DFT results

| Formula | Space group | Theory | Remark | E_AFM − EFM (RPA) [meV per magnetic atom] |
|---|---|---|---|---|
| Mn2VO3(PO4) | Cm, No. 8 | the RPA on the spins' coupling (on r2SCAN+U's orbitals) | too small to rank the orders | -2 |